Relaxed structures from a DFT study of these cases:
- the etch step (*Si)2(*SiCl)SiCl + F(g) → (*Si)2SiClF + *SiCl• (F• breaking the Si-Si dimer bond) on Si(100)-(2×1), with one Cl on each dimer atom
- the etch step F(g) → F (on its neighbour Si), with the surface's Si-Si (the named bond) parted (the first reaction of F• near the Si-Si dimer bond of (*Si)2(*SiCl)SiCl) on Si(100)-(2×1), with one Cl on each dimer atom

They can include metastable forms and reference structures, such as a clean host or a free molecule. Learned potentials proposed many of the starting structures, and made any amorphous part.

A slab (Cl8FH16Si56), relaxed in r2SCAN+rVV10 with the first 32 atoms held:
81
Lattice="10.8715 0 0 0 10.8715 0 0 0 27.5" pbc="T T F"
H 0.805 0.805 6.004
H 6.24 0.804 6
H 1.913 1.913 6.004
H 7.35 1.914 6
H 3.523 3.523 6.004
H 8.958 3.522 6
H 4.63 4.63 6.004
H 10.068 4.632 6
H 0.804 6.24 6
H 6.241 6.241 6.004
H 1.914 7.35 6
H 7.348 7.348 6.004
H 3.522 8.958 6
H 8.959 8.959 6.004
H 4.632 10.068 6
H 10.066 10.066 6.004
Si 0 0 6.927
Si 5.436 0 6.927
Si 2.718 2.718 6.927
Si 8.154 2.718 6.927
Si 0 5.436 6.927
Si 5.436 5.436 6.927
Si 2.718 8.154 6.927
Si 8.154 8.154 6.927
Si 4.077 1.359 8.286
Si 9.513 1.359 8.286
Si 1.359 4.077 8.286
Si 6.795 4.077 8.286
Si 4.077 6.795 8.286
Si 9.513 6.795 8.286
Si 1.359 9.513 8.286
Si 6.795 9.513 8.286
Si 8.125 0.026 9.643
Si 5.449 2.699 9.646
Si 10.857 2.737 9.64
Si 8.179 5.413 9.645
Si 2.701 5.452 9.647
Si 0.023 8.132 9.645
Si 5.413 8.179 9.638
Si 2.74 10.849 9.647
Si 1.364 1.361 10.927
Si 4.07 4.069 10.941
Si 6.794 6.801 10.911
Si 9.512 9.516 10.915
Si 6.778 1.357 11.08
Si 9.526 4.075 11.073
Si 1.361 6.795 11.078
Si 4.073 9.503 11.08
Si 5.435 5.451 12.236
Si 8.154 8.158 12.234
Si 0.011 10.869 12.245
Si 2.715 2.704 12.28
Si 8.156 2.716 12.455
Si 0.019 5.429 12.483
Si 2.711 8.163 12.496
Si 5.424 10.858 12.491
Si 9.55 1.267 13.704
Si 6.759 4.168 13.684
Si 4.131 6.717 13.736
Si 9.467 6.876 13.699
Si 6.857 9.434 13.727
Si 1.31 9.617 13.723
Si 4.008 1.406 13.758
Si 1.421 3.994 13.765
Si 5.002 3.234 14.927
Si 7.664 5.962 14.932
Si 5.937 7.639 14.938
Si 10.393 8.676 14.935
Si 8.654 10.348 14.943
Si 0.373 2.242 14.98
Si 3.245 4.907 14.974
Si 2.357 0.96 15.43
F 2.804 2.117 16.494
Cl 2.599 10.203 16.677
Cl 5.729 2.736 16.784
Cl 10.526 2.914 16.789
Cl 2.771 5.447 16.899
Cl 8.115 5.511 16.882
Cl 5.505 8.119 16.89
Cl 10.779 8.056 16.856
Cl 8.188 10.827 16.887

A slab (Cl8FH16Si56, net moment 1 μB), relaxed in r2SCAN+rVV10 with the first 32 atoms held:
81
Lattice="10.8715 0 0 0 10.8715 0 0 0 27.5" pbc="T T F"
H 0.805 0.805 6.004
H 6.24 0.804 6
H 1.913 1.913 6.004
H 7.35 1.914 6
H 3.523 3.523 6.004
H 8.958 3.522 6
H 4.63 4.63 6.004
H 10.068 4.632 6
H 0.804 6.24 6
H 6.241 6.241 6.004
H 1.914 7.35 6
H 7.348 7.348 6.004
H 3.522 8.958 6
H 8.959 8.959 6.004
H 4.632 10.068 6
H 10.066 10.066 6.004
Si 0 0 6.927
Si 5.436 0 6.927
Si 2.718 2.718 6.927
Si 8.154 2.718 6.927
Si 0 5.436 6.927
Si 5.436 5.436 6.927
Si 2.718 8.154 6.927
Si 8.154 8.154 6.927
Si 4.077 1.359 8.286
Si 9.513 1.359 8.286
Si 1.359 4.077 8.286
Si 6.795 4.077 8.286
Si 4.077 6.795 8.286
Si 9.513 6.795 8.286
Si 1.359 9.513 8.286
Si 6.795 9.513 8.286
Si 8.121 0.027 9.646
Si 5.452 2.698 9.647
Si 10.858 2.736 9.641
Si 2.702 5.447 9.641
Si 8.179 5.413 9.643
Si 0.022 8.133 9.641
Si 5.412 8.182 9.637
Si 2.741 10.85 9.645
Si 1.373 1.367 10.929
Si 4.073 4.071 10.939
Si 6.796 6.806 10.907
Si 9.512 9.519 10.915
Si 6.775 1.358 11.09
Si 9.525 4.072 11.073
Si 1.359 6.784 11.062
Si 4.075 9.512 11.08
Si 0.012 0.007 12.238
Si 5.442 5.452 12.229
Si 8.151 8.163 12.233
Si 2.717 2.715 12.283
Si 8.161 2.714 12.461
Si 0.011 5.434 12.473
Si 2.725 8.131 12.459
Si 5.413 10.867 12.505
Si 9.567 1.269 13.712
Si 6.767 4.176 13.684
Si 4.143 6.72 13.727
Si 9.449 6.864 13.7
Si 6.859 9.445 13.727
Si 1.254 9.513 13.653
Si 4.011 1.442 13.78
Si 1.426 4.02 13.757
Si 5.018 3.254 14.92
Si 7.657 5.961 14.929
Si 5.939 7.65 14.93
Si 10.368 8.638 14.932
Si 8.663 10.346 14.943
Si 0.382 2.279 14.979
Si 3.254 4.925 14.968
Si 2.397 1.086 15.491
F 2.827 2.16 16.618
Cl 2.531 10.205 16.56
Cl 5.751 2.741 16.776
Cl 10.517 2.947 16.784
Cl 2.776 5.472 16.891
Cl 8.1 5.527 16.887
Cl 10.786 8.039 16.854
Cl 5.487 8.137 16.878
Cl 8.209 10.821 16.891

A slab (Cl8FH16Si56), relaxed in r2SCAN+rVV10 with the first 32 atoms held:
81
Lattice="10.8715 0 0 0 10.8715 0 0 0 27.5" pbc="T T F"
H 0.805 0.805 6.004
H 6.24 0.804 6
H 1.913 1.913 6.004
H 7.35 1.914 6
H 3.523 3.523 6.004
H 8.958 3.522 6
H 4.63 4.63 6.004
H 10.068 4.632 6
H 0.804 6.24 6
H 6.241 6.241 6.004
H 1.914 7.35 6
H 7.348 7.348 6.004
H 3.522 8.958 6
H 8.959 8.959 6.004
H 4.632 10.068 6
H 10.066 10.066 6.004
Si 0 0 6.927
Si 5.436 0 6.927
Si 2.718 2.718 6.927
Si 8.154 2.718 6.927
Si 0 5.436 6.927
Si 5.436 5.436 6.927
Si 2.718 8.154 6.927
Si 8.154 8.154 6.927
Si 4.077 1.359 8.286
Si 9.513 1.359 8.286
Si 1.359 4.077 8.286
Si 6.795 4.077 8.286
Si 4.077 6.795 8.286
Si 9.513 6.795 8.286
Si 1.359 9.513 8.286
Si 6.795 9.513 8.286
Si 8.138 0.016 9.645
Si 5.464 2.689 9.636
Si 10.861 2.73 9.634
Si 8.161 5.421 9.638
Si 2.691 5.463 9.633
Si 0.014 8.139 9.643
Si 5.424 8.164 9.634
Si 2.733 10.864 9.638
Si 1.36 1.364 10.945
Si 4.077 4.077 10.895
Si 6.789 6.793 10.945
Si 9.511 9.513 10.945
Si 9.505 4.064 11.036
Si 4.089 9.52 11.036
Si 6.799 1.354 11.075
Si 1.356 6.798 11.066
Si 2.736 2.739 12.223
Si 5.415 5.417 12.223
Si 0.001 0.007 12.257
Si 8.146 8.152 12.257
Si 10.839 5.433 12.416
Si 2.72 8.187 12.416
Si 8.179 2.699 12.451
Si 5.454 10.846 12.451
Si 3.969 1.365 13.664
Si 1.351 3.974 13.654
Si 6.788 4.183 13.664
Si 4.18 6.803 13.654
Si 9.449 6.844 13.711
Si 1.309 9.577 13.711
Si 9.573 1.278 13.756
Si 6.875 9.451 13.756
Si 5.368 2.785 14.844
Si 2.75 5.404 14.818
Si 2.198 0.499 14.924
Si 0.503 2.199 14.926
Si 7.655 5.956 14.924
Si 5.954 7.65 14.927
Si 10.41 8.614 14.896
Si 8.716 10.308 14.947
F 2.019 6.133 16.026
Cl 4.038 4.118 16.126
Cl 6.283 1.869 16.411
Cl 10.865 8.157 16.85
Cl 2.774 0.051 16.855
Cl 0.066 2.799 16.855
Cl 8.103 5.381 16.856
Cl 5.355 8.086 16.855
Cl 8.458 10.566 16.981

A slab (Cl8FH16Si56, net moment 1 μB), relaxed in r2SCAN+rVV10 with the first 32 atoms held:
81
Lattice="10.8715 0 0 0 10.8715 0 0 0 27.5" pbc="T T F"
H 0.805 0.805 6.004
H 6.24 0.804 6
H 1.913 1.913 6.004
H 7.35 1.914 6
H 3.523 3.523 6.004
H 8.958 3.522 6
H 4.63 4.63 6.004
H 10.068 4.632 6
H 0.804 6.24 6
H 6.241 6.241 6.004
H 7.348 7.348 6.004
H 1.914 7.35 6
H 3.522 8.958 6
H 8.959 8.959 6.004
H 4.632 10.068 6
H 10.066 10.066 6.004
Si 0 0 6.927
Si 5.436 0 6.927
Si 2.718 2.718 6.927
Si 8.154 2.718 6.927
Si 0 5.436 6.927
Si 5.436 5.436 6.927
Si 2.718 8.154 6.927
Si 8.154 8.154 6.927
Si 4.077 1.359 8.286
Si 9.513 1.359 8.286
Si 1.359 4.077 8.286
Si 6.795 4.077 8.286
Si 4.077 6.795 8.286
Si 9.513 6.795 8.286
Si 1.359 9.513 8.286
Si 6.795 9.513 8.286
Si 8.135 0.019 9.647
Si 5.46 2.694 9.642
Si 10.859 2.738 9.641
Si 8.164 5.422 9.64
Si 2.694 5.46 9.647
Si 0.022 8.131 9.648
Si 5.417 8.167 9.64
Si 2.732 10.861 9.64
Si 1.366 1.369 10.945
Si 4.079 4.076 10.922
Si 6.784 6.787 10.944
Si 9.513 9.512 10.934
Si 9.515 4.084 11.046
Si 4.07 9.51 11.046
Si 6.795 1.358 11.08
Si 1.358 6.797 11.088
Si 2.743 2.731 12.272
Si 5.425 5.411 12.272
Si 8.154 8.146 12.26
Si 0.007 10.87 12.26
Si 8.18 2.725 12.447
Si 5.428 10.845 12.447
Si 10.851 5.429 12.466
Si 2.725 8.173 12.466
Si 9.576 1.302 13.722
Si 4.011 1.377 13.717
Si 1.399 3.995 13.722
Si 6.777 4.144 13.718
Si 4.159 6.754 13.723
Si 6.851 9.449 13.723
Si 9.453 6.865 13.751
Si 1.288 9.571 13.751
Si 5.161 2.993 14.926
Si 8.636 10.389 14.925
Si 2.207 0.499 14.959
Si 0.492 2.208 14.955
Si 2.629 5.524 15.011
Si 7.654 5.947 14.96
Si 5.944 7.661 14.959
Si 10.338 8.687 14.968
F 1.514 6.641 15.346
Cl 5.752 2.402 16.793
Cl 2.716 0.03 16.898
Cl 10.865 2.734 16.883
Cl 3.242 4.909 16.869
Cl 8.123 5.438 16.899
Cl 5.417 8.157 16.886
Cl 8.172 10.853 16.875
Cl 10.663 8.365 16.974

A slab (Cl8FH16Si56), relaxed in r2SCAN+rVV10 with the first 32 atoms held:
81
Lattice="10.8715 0 0 0 10.8715 0 0 0 27.5" pbc="T T F"
H 0.805 0.805 6.004
H 6.24 0.804 6
H 1.913 1.913 6.004
H 7.35 1.914 6
H 3.523 3.523 6.004
H 8.958 3.522 6
H 4.63 4.63 6.004
H 10.068 4.632 6
H 0.804 6.24 6
H 6.241 6.241 6.004
H 1.914 7.35 6
H 7.348 7.348 6.004
H 3.522 8.958 6
H 8.959 8.959 6.004
H 4.632 10.068 6
H 10.066 10.066 6.004
Si 0 0 6.927
Si 5.436 0 6.927
Si 2.718 2.718 6.927
Si 8.154 2.718 6.927
Si 0 5.436 6.927
Si 5.436 5.436 6.927
Si 2.718 8.154 6.927
Si 8.154 8.154 6.927
Si 4.077 1.359 8.286
Si 9.513 1.359 8.286
Si 1.359 4.077 8.286
Si 6.795 4.077 8.286
Si 4.077 6.795 8.286
Si 9.513 6.795 8.286
Si 1.359 9.513 8.286
Si 6.795 9.513 8.286
Si 8.136 0.018 9.643
Si 5.46 2.694 9.639
Si 10.861 2.734 9.636
Si 8.165 5.42 9.636
Si 2.694 5.46 9.639
Si 0.018 8.136 9.643
Si 5.42 8.165 9.636
Si 2.734 10.861 9.636
Si 1.367 1.367 10.938
Si 4.077 4.077 10.91
Si 6.786 6.786 10.938
Si 9.513 9.513 10.935
Si 9.512 4.077 11.042
Si 4.077 9.513 11.042
Si 6.796 1.358 11.073
Si 1.358 6.796 11.073
Si 0.005 0.005 12.244
Si 2.731 2.731 12.238
Si 5.422 5.422 12.239
Si 8.149 8.149 12.243
Si 8.177 2.712 12.44
Si 10.848 5.441 12.44
Si 2.712 8.178 12.44
Si 5.441 10.848 12.44
Si 9.578 1.292 13.721
Si 3.98 1.36 13.682
Si 1.36 3.979 13.682
Si 6.793 4.173 13.682
Si 4.174 6.794 13.682
Si 9.447 6.86 13.72
Si 6.861 9.446 13.72
Si 1.293 9.578 13.721
Si 2.194 0.497 14.929
Si 0.497 2.193 14.928
Si 5.288 2.865 14.865
Si 2.863 5.291 14.863
Si 7.656 5.959 14.928
Si 5.96 7.656 14.929
Si 10.361 8.663 14.905
Si 8.664 10.36 14.905
F 4.078 4.076 15.428
Cl 5.909 2.244 16.69
Cl 2.245 5.908 16.691
Cl 2.742 0.013 16.859
Cl 0.014 2.741 16.859
Cl 8.14 5.412 16.859
Cl 5.412 8.14 16.859
Cl 10.753 8.272 16.891
Cl 8.273 10.752 16.891
